Simulation summary

We ran DFT-r2SCAN on AuYSrS$_{3}$ (space group C2/m) and found that its calculated band gap is 0.38 eV.
When C$_{16}$H$_{4}$Br$_{4}$N$_{4}$ (space group P-1) ((100) biaxial strain, ε = +3.6%) is calculated with HSE06+D3, the calculated band gap is 2.38 eV.
When Bi$_{2}$Ba$_{2}$O$_{5}$ (space group Ima2) is calculated with DFT-r2SCAN, the mean electron mass is 0.82 m_e.
When ScAs (space group P63/mmc) (on the lattice of ScSb) is calculated with PET-OMat-S (machine-learned potential), the shear modulus (Hill average) is 30.35 GPa, the Young's modulus (Hill average) is 66.04 GPa, the elastic constant C11 is 63.67 GPa, the elastic constant C12 is 10.36 GPa, the elastic constant C13 is -1.89 GPa and the elastic constant C33 is 102.4 GPa.
When dhcp Al ((0001) biaxial strain, ε = +2.25%) is calculated with DFT-PBEsol (remark: without LO-TO splitting), the top optical phonon is 327 cm-1.
When SnAg$_{2}$BeTe$_{4}$ (space group P1) is calculated with DFT-r2SCAN, the density is 5.814 g/cm³, the mean distance to the nearest neighbour is 2.605 Å, the lattice constant a is 7.641 Å, the lattice constant b is 7.689 Å and the lattice constant c is 8.828 Å.
When In$_{3}$Co$_{2}$ (space group P-3m1) is calculated with DFT-r2SCAN, the net moment is 0.43 μB/atom.
When tetragonal HfSrO$_{3}$ (space group I4/mcm) is calculated with DFT-r2SCAN (remark: doubtful), the hole mass (harmonic mean over directions) is 2.140 m_e.